Calculated properties

| Formula | Case | Theory | Remark | Spin moment of the ferromagnetic slab after coating minus that before [μB per molecule] |
|---|---|---|---|---|
| bare (0001)-oriented cobalt surface | ordered monolayer of the amine C12H27N (R-NH2 → RNH2*, R = dodecyl), molecular coverage 4.76 nm⁻², 1 per periodic cell | BEEF-vdW on rev-vdW-DF2 geometries | not checked against measurements; uncertain by about 0.2 μB | -0.3 |